Simulation summary

* AlScBa2Se5 (Cmc2_1, orthorhombic): r2SCAN+rVV10 Ba phonon band center 89 1/cm, Sc phonon band center 195 1/cm, Al phonon band center 300 1/cm, Se phonon band center 133 1/cm
* Bi2Mg2Eu (P-3m1, trigonal): r2SCAN+rVV10 phonon band center 127 1/cm, Debye temperature θD from the average phonon frequency 244 K, maximum phonon gap width Δω_max 70 1/cm, zero-point energy 23.6 meV atom⁻¹, mass-specific isochoric heat capacity at 298 K 0.194 J/g·K